At the r2SCAN+D3(BJ) level, He (Pm-3n) (remark: doubtful: two programs disagree under rVV10) shows a volume of 43.8 Å³/atom. According to r2SCAN, Cd6SeS3Te2 (C2) (shear strain of +3.6% between the [100] and [010] directions) has a frequency of the lowest Γ-point optical mode (negative values denote imaginary frequencies) of 36.88 cm^-1. At the PBEsol+D3(BJ) level, LiInP (P-3m1) shows a volume of 19.8 Å³/atom. According to PBEsol, ScBaLiP2 (I-4m2) has a calculated bandgap energy of 0.65 eV.